DFT results

Within DFT (PBEsol), hexagonal TaSnS2(11-20) [#194] (6.6 Å thick layer) is found to have an electronic DOS in a window of about ±0.2 eV centered on the Fermi energy of 0.281 states/eV per atom.
Within DFT (PBEsol), a neutral In-on-As antisite (next to 2 Al and 2 Ga) in orthorhombic ordered In0.5Ga0.25Al0.25As [#25] (supercell size: 32 atoms) is found to have a calculated E_gap (HOMO-LUMO) of 0.000 eV.
Within optB86b-vdW, Ni-site Au in rhombohedral PtNiCuAl3 [#160] (1-in-4 replacement) (remark: doubtful: it includes the strain energy of another functional's geometry) is found to have a substitutional energy of 0.0 eV.
Within DFT-LDA, a neutral Na vacancy defect (site 3 of 4) in tetragonal Na6AsPS8 [#81] (32-atom supercell, referenced to the pure elements) (remark: doubtful: it includes the strain energy of another functional's geometry) is found to have a formation enthalpy of 3.0 eV.
Within HSE06@PBE, a two-dimensional (2D) nanosheet of rhombohedral Bi2SeTe2 [#160] (N = 2 layers) (remark: doubtful) is found to have a conduction band minimum below the vacuum level of 5.0 eV.
P substituting for C (next to 1 Si and 3 Ti) in TiSiC2 [R3m] (1 in 14) was studied in DFT (PBE), where its calculated maximum gap around the Fermi energy equals 1.018 eV and its calculated E_gap (HOMO-LUMO) equals 0.000 eV.
orthorhombic Fe2Co(110) [#67] (5.8 Å thick layer) was studied in DFT (PBE), where its net magnetization equals 2.4 μB/atom.
monoclinic In3Al3P2Sb4 [#8] was studied in DFT (PBE), where its heat of formation equals -0.1 eV atom⁻¹.
monoclinic TaVF [#8] was studied in PET-MAD-S 1.6 (machine-learned potential) (remark: doubtful: it relaxed to a cell whose proportions differ from the given one's by over 8%), where its bulk modulus B equals 151 GPa.
monoclinic ordered Na0.5Li0.5Ta0.5Nb0.5O3 [#5] was studied in DFT (PBEsol) (remark: doubtful), where its effective mass of electrons equals 2.85 mₑ.
rhombohedral ordered Hg0.5Mg0.5Te(11-20) [#160] (4.6 Å thick layer) was studied in DFT (PBEsol), where its E_surf equals 0.2 J m⁻².
monoclinic ordered GaP0.4As0.6 [#8] was studied in DFT (PBE), where its unit-cell edge length a equals 6.918 angstrom, its b equals 3.995 angstrom and its length of lattice vector c equals 16.46 angstrom.